Computed values

Ti-site-substituted SrTiO₃ in the perovskite structure (1 Zr per 4 f.u.), (001) film at -2% biaxial strain, space group P4, pseudocubic axes a ≤ b
functional: DFT-LDA
remark: not checked against measurements; for one orientation of the dopants; the cell is polar, so this may be a frozen ferroelectric's response; omits the quantum motion that keeps real SrTiO3 non-polar; includes local shifts around the defects
ionic polarization from formal charges: 10.8 μC/cm²

SrTiO₃/CaHfO₃ superlattice (perovskite structure, (110) orientation), 1 and 1 cation planes in turn, stress-free, space group Ccc2, pseudocubic axes a ≤ b
functional: DFT-LDA
remark: not checked against measurements; the cell is polar, so this may be a frozen ferroelectric's response; omits the quantum motion that keeps real SrTiO3 non-polar
ionic polarization from formal charges: 25.9 μC/cm²

rutile-type TiO₂, (111) film strained 50% of the way to the lattice of SnO2, space group Cc, the ideal rutile cell's axes a ≤ b
functional: r²SCAN+rVV10
remark: not checked against measurements; the cell is polar, so this may be a frozen ferroelectric's response; undoped rutile TiO2 comes out much too soft
ionic polarization from formal charges: 14.9 μC/cm²

NaTaO₃ perovskite, (001) film at -3% biaxial strain, space group Pna21, pseudocubic axes a ≤ b
functional: DFT-LDA
remark: not checked against measurements; the cell is polar, so this may be a frozen ferroelectric's response; the soft mode is very sensitive to the pseudopotentials
ionic polarization from formal charges: 9.4 μC/cm²

Sr-site-substituted SrTiO₃ in the perovskite structure (4 Ba per 8 f.u.), one quasi-random cell, (001) film clamped to the lattice of SrMoO3, space group Cc, pseudocubic axes a ≤ b
functional: DFT (PBEsol)
remark: not checked against measurements; for one orientation of the dopants; the cell is polar, so this may be a frozen ferroelectric's response; omits the quantum motion that keeps real SrTiO3 non-polar; includes local shifts around the defects
ionic polarization from formal charges: 19.2 μC/cm²

Ruddlesden-Popper Sr5Ti4O13, (001) film clamped to the lattice of SrMoO3, space group Cmc21, the ideal Ruddlesden-Popper cell's axes a ≤ b
functional: DFT-LDA
remark: not checked against measurements; the cell is polar, so this may be a frozen ferroelectric's response
ionic polarization from formal charges: 14.9 μC/cm²

rutile cell of 16 TiO₂ formula units with 2 Ti replaced with Al and 1 O atom removed, lowest arrangement found, (110) film clamped to the lattice of SnO2, space group P1, the ideal rutile cell's axes a ≤ b
functional: r²SCAN+rVV10
remark: not checked against measurements; the rutile cell can't hold a distortion that may lower it; for one orientation of the dopants; the cell is polar, so this may be a frozen ferroelectric's response; undoped rutile TiO2 comes out much too soft; includes local shifts around the defects
ionic polarization from formal charges: 7.9 μC/cm²

rutile TiO2 with 1 Ga for Ti and 1 interstitial H in 16 formula units, lowest arrangement found, stress-free, space group P1, the ideal rutile cell's axes a ≤ b
functional: DFT (PBEsol)
remark: not checked against measurements; the rutile cell can't hold a distortion that may lower it; the cell is polar, so this may be a frozen ferroelectric's response; undoped rutile TiO2 comes out much too soft; includes local shifts around the defects
ionic polarization from formal charges: 3.0 μC/cm²

perovskite SrTiO₃ supercell of 4 formula units with 1 Ti replaced by Y and another 1 by Ta, lowest arrangement found, stress-free, space group P1, pseudocubic axes a ≤ b ≤ c
functional: DFT-LDA
remark: not checked against measurements; the cell is polar, so this may be a frozen ferroelectric's response; omits the quantum motion that keeps real SrTiO3 non-polar; includes local shifts around the defects
ionic polarization from formal charges: 18.5 μC/cm²

layered Ruddlesden-Popper perovskite Sr₂TiO₄, (001) film at +3% biaxial strain, space group Aea2, the ideal Ruddlesden-Popper cell's axes a ≤ b
functional: DFT-LDA
remark: not checked against measurements; functionals give different space groups; the cell is polar, so this may be a frozen ferroelectric's response
ionic polarization from formal charges: 13.8 μC/cm²

nonstoichiometric perovskite BaTiO₃ missing 1 Ti and 2 O per 8-formula-unit supercell, lowest arrangement found, stress-free, space group Cm, pseudocubic axes a ≤ b ≤ c
functional: DFT-LDA
remark: not checked against measurements; the cell is polar, so this may be a frozen ferroelectric's response; includes local shifts around the defects
ionic polarization from formal charges: 10.4 μC/cm²

Al-substituted rutile TiO₂ with interstitial hydrogen (8-f.u. supercell, 1 Al_Ti, 1 H_i), lowest arrangement found, (101) film clamped to the lattice of MoO2, space group P1, the ideal rutile cell's axes
functional: r²SCAN+rVV10
remark: not checked against measurements; for one orientation of the dopants; the cell is polar, so this may be a frozen ferroelectric's response; undoped rutile TiO2 comes out much too soft; includes local shifts around the defects
ionic polarization from formal charges: 22.6 μC/cm²

a (100) superlattice of rutile TiO2 and SnO2, 2 and 1 cation planes in turn, stress-free, space group Pnn2, the ideal rutile cell's axes
functional: DFT-LDA
remark: not checked against measurements; the rutile cell can't hold a distortion that may lower it; functionals disagree on how polar it is; the cell is polar, so this may be a frozen ferroelectric's response; undoped rutile TiO2 comes out much too soft
ionic polarization from formal charges: 6.6 μC/cm²

rutile TiO₂ with 1 Ti replaced by La and 1 O by F in a supercell of 16 formula units, lowest arrangement found, stress-free, space group Cm, the ideal rutile cell's axes a ≤ b
functional: DFT (PBEsol)
remark: not checked against measurements; the rutile cell is partly reconstructed; the rutile cell can't hold a distortion that may lower it; the cell is polar, so this may be a frozen ferroelectric's response; undoped rutile TiO2 comes out much too soft; includes local shifts around the defects
ionic polarization from formal charges: 11.7 μC/cm²

SrTiO₃ perovskite, (110) film at +0.5% biaxial strain, space group Cc, pseudocubic axes a ≤ b
functional: DFT-LDA
remark: not checked against measurements; functionals disagree on how polar it is; the cell is polar, so this may be a frozen ferroelectric's response; its symmetry isn't settled; omits the quantum motion that keeps real SrTiO3 non-polar
ionic polarization from formal charges: 1.7 μC/cm²

rutile TiO₂/ZrO₂ (100) superlattice, 2 and 2 cation planes in turn, stress-free, space group Pc, the ideal rutile cell's axes
functional: r²SCAN+rVV10
remark: not checked against measurements; the cell is polar, so this may be a frozen ferroelectric's response; undoped rutile TiO2 comes out much too soft
ionic polarization from formal charges: 21.5 μC/cm²

nonstoichiometric perovskite SrTiO₃ missing 1 Ti and 2 O per 8-formula-unit supercell, lowest arrangement found, stress-free, space group P1, pseudocubic axes a ≤ b ≤ c
functional: r²SCAN+rVV10
remark: not checked against measurements; the cell is polar, so this may be a frozen ferroelectric's response; omits the quantum motion that keeps real SrTiO3 non-polar; includes local shifts around the defects
ionic polarization from formal charges: 12.5 μC/cm²

rutile cell of 16 TiO₂ formula units with 2 Ti replaced with Al and 1 O atom removed, lowest arrangement found, (001) film clamped to the lattice of RuO2, space group Fmm2, the ideal rutile cell's axes a ≤ b
functional: r²SCAN+rVV10
remark: not checked against measurements; the rutile cell can't hold a distortion that may lower it; functionals disagree on whether it's polar; the cell is polar, so this may be a frozen ferroelectric's response; undoped rutile TiO2 comes out much too soft; includes local shifts around the defects
ionic polarization from formal charges: 7.4 μC/cm²

BaTiO₃ perovskite with 2 La on Ba sites and 1 barium vacancy per 8 f.u., lowest arrangement found, stress-free, space group Cm, pseudocubic axes a ≤ b ≤ c
functional: DFT (PBEsol)
remark: not checked against measurements; functionals disagree on how polar it is; the cell is polar, so this may be a frozen ferroelectric's response; includes local shifts around the defects
ionic polarization from formal charges: 16.9 μC/cm²

rutile cell of 12 TiO₂ formula units with 2 Ti replaced with Er and 1 O atom removed, lowest arrangement found, stress-free, space group P1, the ideal rutile cell's axes a ≤ b
functional: DFT-LDA
remark: not checked against measurements; the rutile cell can't hold a distortion that may lower it; functionals disagree on whether it's polar; the cell is polar, so this may be a frozen ferroelectric's response; undoped rutile TiO2 comes out much too soft; includes local shifts around the defects
ionic polarization from formal charges: 9.0 μC/cm²

erbium- and tantalum-doped TiO₂ anatase (1 Er and 1 Ta in place of titanium in 8 formula units), lowest arrangement found, stress-free, space group P1, the ideal anatase cell's axes a ≤ b
functional: DFT (PBEsol)
remark: not checked against measurements; the cell is polar, so this may be a frozen ferroelectric's response; includes local shifts around the defects
ionic polarization from formal charges: 4.4 μC/cm²

rutile TiO2, (100) film strained 50% of the way to the lattice of RhO2, space group Pnn2, the ideal rutile cell's axes
functional: DFT (PBEsol)
remark: not checked against measurements; functionals disagree on whether it's polar; the cell is polar, so this may be a frozen ferroelectric's response; undoped rutile TiO2 comes out much too soft
ionic polarization from formal charges: 21.6 μC/cm²

CaTiO₃ perovskite, (001) film clamped to the lattice of SrMoO3, space group Pmn21, pseudocubic axes a ≤ b
functional: r²SCAN+rVV10
remark: not checked against measurements; the cell is polar, so this may be a frozen ferroelectric's response
ionic polarization from formal charges: 30.4 μC/cm²

Ruddlesden-Popper Sr₃Ti₂O₇ supercell (2 f.u.) in which Ba replaces 4 of the Sr atoms, lowest arrangement found, stress-free, space group I4/mmm, the ideal Ruddlesden-Popper cell's axes a ≤ b
functional: DFT-LDA
remark: not checked against measurements; functionals disagree on whether it's polar; includes local shifts around the defects
ionic polarization from formal charges: 0.0 μC/cm²

rutile-phase TiO₂ containing 1 Al and 1 Ta in place of Ti atoms per 8 formula units, lowest arrangement found, (110) film at 0% biaxial strain, space group Cm, the ideal rutile cell's axes a ≤ b
functional: DFT-LDA
remark: not checked against measurements; for one orientation of the dopants; the cell is polar, so this may be a frozen ferroelectric's response; undoped rutile TiO2 comes out much too soft; includes local shifts around the defects
ionic polarization from formal charges: 6.7 μC/cm²

SrTiO₃/BaTiO₃ superlattice (perovskite structure, (110) orientation), 3 and 1 cation planes in turn, stress-free, space group Pm, pseudocubic axes a ≤ b
functional: DFT (PBEsol)
remark: not checked against measurements; functionals disagree on how polar it is; the cell is polar, so this may be a frozen ferroelectric's response; its symmetry isn't settled; omits the quantum motion that keeps real SrTiO3 non-polar
ionic polarization from formal charges: 16.6 μC/cm²

perovskite SrTiO3, (111) film clamped to the lattice of SrMoO3, space group Cc, pseudocubic axes a ≤ b ≤ c
functional: r²SCAN+rVV10
remark: not checked against measurements; functionals give different space groups; the cell is polar, so this may be a frozen ferroelectric's response; omits the quantum motion that keeps real SrTiO3 non-polar
ionic polarization from formal charges: 18.4 μC/cm²

SrTiO₃ in the perovskite structure with 1 H_i and 1 Ti-site Sc per 4 f.u., lowest arrangement found, stress-free, space group P1, pseudocubic axes a ≤ b ≤ c
functional: DFT-LDA
remark: not checked against measurements; the cell is polar, so this may be a frozen ferroelectric's response; omits the quantum motion that keeps real SrTiO3 non-polar; includes local shifts around the defects
ionic polarization from formal charges: 11.1 μC/cm²

rutile-phase TiO₂ containing 1 La and 1 Ta in place of Ti atoms per 8 formula units, lowest arrangement found, stress-free, space group P1, the ideal rutile cell's axes a ≤ b
functional: DFT (PBEsol)
remark: not checked against measurements; the rutile cell is partly reconstructed; the cell is polar, so this may be a frozen ferroelectric's response; undoped rutile TiO2 comes out much too soft; includes local shifts around the defects
ionic polarization from formal charges: 22.7 μC/cm²

germanium-alloyed rutile TiO₂ containing 1 Ge in place of Ti per 8 formula units, (110) film clamped to the lattice of IrO2, space group Cm, the ideal rutile cell's axes a ≤ b
functional: r²SCAN+rVV10
remark: not checked against measurements; for one orientation of the dopants; the cell is polar, so this may be a frozen ferroelectric's response; undoped rutile TiO2 comes out much too soft; includes local shifts around the defects
ionic polarization from formal charges: 27.6 μC/cm²

Sr-site-substituted SrTiO₃ in the perovskite structure (3 Ba per 4 f.u.), lowest arrangement found, (001) film at 0% biaxial strain, space group Pm, pseudocubic axes a ≤ b
functional: r²SCAN+rVV10
remark: not checked against measurements; for one orientation of the dopants; the cell is polar, so this may be a frozen ferroelectric's response; omits the quantum motion that keeps real SrTiO3 non-polar; includes local shifts around the defects
ionic polarization from formal charges: 21.0 μC/cm²

rutile-type TiO₂, (100) film at +3% biaxial strain, space group Pnn2, the ideal rutile cell's axes
functional: r²SCAN+rVV10
remark: not checked against measurements; the cell is polar, so this may be a frozen ferroelectric's response; undoped rutile TiO2 comes out much too soft
ionic polarization from formal charges: 25.4 μC/cm²